DFT results

## hydroxylated m-HfO2(-111) surface (OH coverage: 2.3 nm⁻² terminal, 2.3 nm⁻² bridging), band of the antisymmetric deformation of CH3 bonded to N (4 modes per cell) at the reacting site after the step O-H* + SiMe2(NMe2)2 → O-SiMe2(NMe2)* + HNMe2, cell covering 1.3 square nanometres
rev-vdW-DF2 results
remark: not checked against measurements; the product may have lower forms
infrared intensity (per cell, field normal to the surface): 13 km/mol

## (2×1) reconstruction of clean Si(001), band of the scissor of SiH2 bonded to two Ge (one mode per cell) at the reacting site after the step SiH2(g) → SiH2* (at neighbouring atoms of two dimers in one row (bare Ge and bare Ge)), cell covering 2.4 square nanometres
DFT (PBEsol) results
remark: not checked against measurements; the product may have lower forms
infrared intensity (per cell, field normal to the surface): 44 km/mol

## β-Si3N4(0001) with 6.0 NH2/nm² and 6.0 NH/nm², band of the bend of NH bonded to two Si (the 4th highest in wavenumber of 4 such; one mode per cell) at the reacting site after the step N-H* + Si(nPr)Cl3 → N-Si(nPr)Cl2* + HCl, cell covering 1.5 square nanometres
rev-vdW-DF2 results
remark: not checked against measurements; the product may have lower forms
infrared intensity (per cell, field normal to the surface): 1.6 km/mol

## diamond(111), with one H on each top C atom, band of the C-H stretch of CH bonded to three C (4 modes per cell) at the reacting site before the step C-H* + SiMe3(NMe2) → C-SiMe3* + HNMe2, 0.9 nm² cell
DFT (PBEsol) results
remark: not checked against measurements; rough, from few k-points
infrared intensity (per cell, summed over both in-plane directions): 0.0 km/mol

## Q³ α-cristobalite SiO2(101) surface (4.9 SiOH nm⁻²), band of the bend of OH bonded to Si (mixed with the motion of the slab's own bonds; Si-O stretch of OH bonded to Si; the higher in wavenumber of 2 such; 3 modes per cell) at the reacting site before the step O-H* + HfCl4 → O-HfCl3* + HCl, cell covering 1.6 square nanometres
r2SCAN+rVV10 results
remark: not checked against measurements
infrared intensity (per cell, field normal to the surface): 6.6 km/mol

## bare AlN(10-10), band of the rock of CH3 bonded to N (the 3rd highest in wavenumber of 4 such; one mode per cell) at the reacting site after the step SiMe3(NMe2) → SiMe3* + NMe2*, cell covering 0.9 square nanometres
rev-vdW-DF2 results
remark: not checked against measurements; the product may have lower forms
infrared intensity (per cell, field normal to the surface): 0.0 km/mol

## surface-hydroxylated α-Al2O3(0001) with bridge-bonded OH at an areal density of 15.3 nm⁻², band of the O-H stretch of OH bonded to Hf (one mode per cell) at the reacting site after the step O-HfCl3* + H2O → O-HfCl2(OH)* + HCl (earlier: HfCl4 binds at O-H and loses Cl as HCl), cell covering 1.4 square nanometres
DFT (PBEsol) results
remark: not checked against measurements; the product may have lower forms
infrared intensity (per cell, field normal to the surface): 42 km/mol

## germanium (100)-(2×1) surface with one OH group and one hydrogen atom per dimer and the groups lined up on one side of the row, band of the umbrella of CH3 bonded to N (3 modes per cell) at the reacting site after the step O-H* + Hf(NEtMe)4 → O-Hf(NEtMe)3* + HNEtMe, cell covering 1.3 square nanometres
DFT (PBEsol) results
remark: not checked against measurements; the product may have lower forms
infrared intensity (per cell, field normal to the surface): 0.1 km/mol

## clean Ru(0001), band of the symmetric N-H stretch of NH2 bonded to two Ru (one mode per cell) at the reacting site after the step NH3 → NH2* + H* (NH3 dissociates at a bond to H), cell covering 1.0 square nanometres
DFT (PBEsol) results
remark: not checked against measurements; the product may have lower forms
infrared intensity (per cell, field normal to the surface): 1.5 km/mol